Simulation summary

crystal & space group & system & functional & remark & result \\
\hline
Zn8S5Se2Te & P3m1 & - & HSE & - & theoretical min. direct gap 1.183 eV; median optical transition energy E_med 6.736 eV \\
C3H5N9 & P-1 & -3% biaxial strain in the (001) plane & r2SCAN+D3(BJ)-ATM & - & harmonic mean of the directional hole effective masses 5.272 m₀; E(ε) − E(0) 2.894 meV per atom; mean biaxial stress (tension positive) -1.702 GPa \\
tetragonal In₇P₅As₂ & I4̄m2, tetragonal & under biaxial strain of +1.5% in the (100) plane & r²SCAN & - & average volume per atom 27.0 A^3/atom \\
orthorhombic CoGaGe & Pnma, orthorhombic & -2.25% equibiaxial strain in (001), other strain components zero & vdW-DF-cx & - & near-Fermi-level density of states (DOS, window half-width ≈ 0.4 eV) 0.567 states/eV per atom \\
monoclinic C₂H₁₂Ga₂N₂ & P2₁/c, monoclinic & - & r2SCAN+D3(BJ) & - & theoretical band gap 5.22 eV \\
MgMoN2 & P63/mmc & +1% uniaxial strain along [11-20] & PBEsol0 & - & theoretical min. direct gap 3.084 eV \\
trigonal W₂MoVTe₈ & P3m1, trigonal & +1.5% equibiaxial strain in (0001), other strain components zero & rev-vdW-DF2 & - & total magnetic moment per atom 0.08 μB per atom \\
orthorhombic Ga₇P₃AsSb₃ & Imm2, orthorhombic & - & PET-OMAD-S (machine-learned potential) & - & average volume per atom 19.6 A^3/atom \\
tetragonal Ti₃Co₅Al₂ & P4/mmm, tetragonal & under biaxial strain of +2.4% in the (001) plane & PET-OMat-S (machine-learned potential) & - & E(ε) − E(0) 11.02 meV per atom; mean biaxial stress (tension positive) 5.721 GPa \\
monoclinic Sr₂Bi₂O₂Se₃ & C2/m, monoclinic & P = 6 GPa & HSE & - & maximum distance from Sr to its first-shell neighbors 2.448 Å; ΔV/V0 -10.44 % \\
cubic Co₃BSn & Pm3̄m, cubic & - & r²SCAN & - & average volume per atom 11.2 A^3/atom \\
Y4AsSb2Se & P2/m & - & PET-MAD-S 1.6 (machine-learned potential) & - & average volume per atom 27.1 A^3/atom \\
BiSeBr & P21/m & - & LDA & - & average volume per atom 29.6 A^3/atom \\
monoclinic RhAg₂Cu₂Al₅ & Cm, monoclinic & - & GGA-PBEsol & - & formation energy from the elements -0.31 eV per atom \\
monoclinic C₆H₄BrNO & P2₁, monoclinic & P = 2 GPa & rVV10 & doubtful: it relaxed to a cell whose proportions differ from the given one's by over 8% & harmonic mean of the directional hole effective masses 3.357 m₀ \\
rhombohedral PdPbF₆ & R3̄m, rhombohedral & - & r²SCAN & - & electron effective mass 0.71 m₀ \\
rhombohedral ZrTaCr₂C₄ & R3̄m, rhombohedral & - & PET-OMat-S (machine-learned potential) & - & bulk modulus K 207 GPa \\
B₂NSb & - & ultrathin sheet, under an in-plane biaxial strain of +0.75% & r²SCAN & - & theoretical band gap 0.39 eV \\
rhombohedral Mg₃Hg₂SeTe₄ & R3m, rhombohedral & - & r²SCAN & - & electron effective mass 0.09 m₀ \\
tetragonal Cu₂CdGeTe₄ & I4̄, tetragonal & - & HSEsol & - & theoretical min. direct gap 0.475 eV \\
L12 PtCo₃ & - & - & GGA-PBEsol & - & elastic constant C12 193.3 GPa; elastic constant C44 164.2 GPa; largest on-site spin moment 1.730 μB; polycrystalline Poisson's ratio ν (Hill average) 0.294; longitudinal sound speed in the polycrystalline material 5.412 km/s; polycrystalline transverse sound velocity 2.922 km/s \\
hexagonal MnNi₆Zn & P6̄m2, hexagonal & -3.6% uniaxial strain parallel to [11̄00] & GGA-PBEsol & - & theoretical band gap 0.00 eV \\
RuCo5 & Cmmm & - & r²SCAN & - & theoretical band gap 0.00 eV \\
CaMgZn2Se4 & P1 & - & HSE & - & energy per atom referenced to the Amm2 atomic arrangement -3.608 meV per atom \\